compound  space group  case  functional  remark  result
rhombohedral Ba2N  R-3m  (11-20) facet, slab thickness = 9.9 Å  LDA  -  density of states N(E) averaged over approximately E_F ± 0.2 eV 0.455 states/eV per atom
orthorhombic Mg2LaPt  Cmcm  (010) facet, slab thickness = 15.5 Å  optB86b-vdW  -  density of states N(E) averaged over approximately E_F ± 0.2 eV 0.647 states/eV per atom
tetragonal La4RhPd  P4/mcc  (101) facet, slab thickness = 9.5 Å  HSE06  -  density of states N(E) averaged over approximately E_F ± 0.2 eV 0.809 states/eV per atom
monoclinic Nb2RhS6  C2/m  -  rMS-RPBEl  -  density of states N(E) averaged over approximately E_F ± 0.2 eV 0.258 states/eV per atom
tetragonal SrRu2SiP  I4mm  (100) facet, slab thickness = 8.2 Å  HSE06  -  density of states N(E) averaged over approximately E_F ± 0.2 eV 0.405 states/eV per atom
rhombohedral SnSi3C  R3m  (11-20) facet, slab thickness = 7.4 Å  r2SCAN+SOC  -  density of states N(E) averaged over approximately E_F ± 0.2 eV 0.202 states/eV per atom
tetragonal TiNb7  I4/mmm  (100) facet, slab thickness = 11.5 Å  r2SCAN+SOC  -  density of states N(E) averaged over approximately E_F ± 0.2 eV 1.452 states/eV per atom
tetragonal Ir3Si  I4/mcm  (101) facet, slab thickness = 4.4 Å  PBEsol  -  density of states N(E) averaged over approximately E_F ± 0.2 eV 1.095 states/eV per atom
hexagonal Sc2ZrAl6  P6/mmm  (10-10) facet, slab thickness = 19.9 Å  r2SCAN+rVV10  -  density of states N(E) averaged over approximately E_F ± 0.2 eV 0.411 states/eV per atom
hexagonal La6AlTe2  P-62m  (10-10) facet, slab thickness = 22.4 Å  HSE06  -  density of states N(E) averaged over approximately E_F ± 0.2 eV 1.001 states/eV per atom
PtAuGa2  -  thin (110)-oriented layer, approximately 9 Å thick, indexed in the ordered unit cell, with In on the outermost Ga sites  HSE06  doubtful  density of states N(E) averaged over approximately E_F ± 0.2 eV 0.409 states/eV per atom
orthorhombic BaZnInGa2  Imm2  (010) facet, slab thickness = 11.3 Å  LDA  doubtful  density of states N(E) averaged over approximately E_F ± 0.2 eV 0.481 states/eV per atom
Rb  -  (001) film, about 11 Å thick, with Cs for the outermost Rb  r2SCAN  doubtful  density of states N(E) averaged over approximately E_F ± 0.2 eV 1.151 states/eV per atom
Ta2Pd4Au3  C2/m  (001) surface, 16.3 Å film  MS1  -  density of states N(E) averaged over approximately E_F ± 0.2 eV 0.451 states/eV per atom
trigonal RhCu2  P-3m1  (0001) facet, slab thickness = 6.3 Å  OFR2  -  density of states N(E) averaged over approximately E_F ± 0.2 eV 1.163 states/eV per atom
La4Sc  -  (110) film, about 8 Å thick ({100} on the underlying cubic axes), with Y for the outermost La  HSE06  -  density of states N(E) averaged over approximately E_F ± 0.2 eV 1.528 states/eV per atom
monoclinic TiTa2W8  C2/m  (100) facet, slab thickness = 15.6 Å  vdW-DF3-opt1  -  density of states N(E) averaged over approximately E_F ± 0.2 eV 0.741 states/eV per atom
tetragonal Y3Te2Se  I4/mmm  -  HISS  -  density of states N(E) averaged over approximately E_F ± 0.2 eV 0.416 states/eV per atom
V7Sn  I4/mmm  (100) surface, 6.4 Å film  LDA  -  density of states N(E) averaged over approximately E_F ± 0.2 eV 1.618 states/eV per atom
BaCa3Pd  -  thin (10-10)-oriented layer, approximately 14 Å thick, indexed in the ordered unit cell, with La on the outermost Ba sites  PBEsol  -  density of states N(E) averaged over approximately E_F ± 0.2 eV 1.166 states/eV per atom
monoclinic Ca3Sc2HfAs6  C2/m  (010) facet, slab thickness = 5.9 Å  PBEsol  -  density of states N(E) averaged over approximately E_F ± 0.2 eV 0.535 states/eV per atom
orthorhombic VCr  Imma  -  PBEsol  -  density of states N(E) averaged over approximately E_F ± 0.2 eV 0.813 states/eV per atom; average band velocity magnitude at E_F 4.152 10⁵ m/s
V2MoRu3  P4/mmm  (110) surface, 8.2 Å film  HSE06  -  density of states N(E) averaged over approximately E_F ± 0.2 eV 0.577 states/eV per atom
monoclinic La2PdNiCu  P2_1/m  (010) facet, slab thickness = 6.2 Å  HSEsol  -  density of states N(E) averaged over approximately E_F ± 0.2 eV 0.483 states/eV per atom